First-principles data

According to DFT (PBEsol), TiPtAl2 (P4/mmm) (at the lattice parameters of TiCuAl2) has a D(E) averaged from about 0.2 eV below to about 0.2 eV above E_F of 0.500 states/eV per atom and an average Fermi velocity of 4.755 10⁵ m/s. According to r2SCAN+rVV10, NbNiCo4 (F-43m) (at the lattice parameters of NbIrCo4) has a D(E) averaged from about 0.2 eV below to about 0.2 eV above E_F of 1.128 states/eV per atom, a spin polarization near the Fermi level of -58.12 % and a largest single-site spin moment (m_max) of 1.821 μ_B. At the HSE06 hybrid DFT level, Ca2Zn3La (P4/mmm) shows a D(E) averaged from about 0.2 eV below to about 0.2 eV above E_F of 0.670 states/eV per atom. At the DFT (PBEsol) level, Y2Pt3PdSi2 (P3m1) (on the lattice of Y2Pt3PdGa2) shows a D(E) averaged from about 0.2 eV below to about 0.2 eV above E_F of 0.450 states/eV per atom. At the v2-sregTM level, NiAs-type VP (P63/mmc) (initially NiAs-type) shows a D(E) averaged from about 0.2 eV below to about 0.2 eV above E_F of 0.632 states/eV per atom. According to r2SCAN meta-GGA, Ni4AgSb (C2/m) has a D(E) averaged from about 0.2 eV below to about 0.2 eV above E_F of 0.811 states/eV per atom. According to mBEEF, NbIr3 (P63/mmc) (remark: doubtful) has a D(E) averaged from about 0.2 eV below to about 0.2 eV above E_F of 0.313 states/eV per atom. According to r2SCAN+D3(BJ), In3Al2N3As2 (R3m) (remark: doubtful) has a D(E) averaged from about 0.2 eV below to about 0.2 eV above E_F of 0.080 states/eV per atom. According to r2SCAN meta-GGA, Zr2Sn (I4/mmm) (at the lattice parameters of Ta2Sn) has a D(E) averaged from about 0.2 eV below to about 0.2 eV above E_F of 0.646 states/eV per atom and an average Fermi velocity of 3.610 10⁵ m/s. According to optB88-vdW, L21 NbRu2Al has a D(E) averaged from about 0.2 eV below to about 0.2 eV above E_F of 0.078 states/eV per atom. At the r2SCAN+D3(BJ) level, Nb2OSe3 (P3m1) shows a D(E) averaged from about 0.2 eV below to about 0.2 eV above E_F of 0.945 states/eV per atom. According to LDA (VWN), ScPd2Cu (P4/mmm) has a D(E) averaged from about 0.2 eV below to about 0.2 eV above E_F of 0.391 states/eV per atom and an average Fermi velocity of 2.529 10⁵ m/s. At the optPBE-vdW level, IrPdCuGa (F-43m) (under an applied pressure of 2.5 GPa) shows a D(E) averaged from about 0.2 eV below to about 0.2 eV above E_F of 0.364 states/eV per atom and an average Fermi velocity of 5.557 10⁵ m/s. At the MGGAC level, Au3CuAg2 (C2/m) (ε = +3% along [010], all other strain components zero) shows a D(E) averaged from about 0.2 eV below to about 0.2 eV above E_F of 0.270 states/eV per atom. According to LAK, ordered Sn0.5Ge0.5 (Pmma) (under an applied pressure of 4 GPa) has a D(E) averaged from about 0.2 eV below to about 0.2 eV above E_F of 0.029 states/eV per atom. According to DFT (PBEsol), RhCu3 (P-6m2) has a D(E) averaged from about 0.2 eV below to about 0.2 eV above E_F of 0.706 states/eV per atom, an average Fermi velocity of 4.414 10⁵ m/s, an isotropic shear modulus μ (Hill approximation) of 71.39 GPa, an E_VRH of 190.8 GPa, an elastic stiffness constant C11 of 314.5 GPa and an elastic stiffness constant C12 of 162.1 GPa.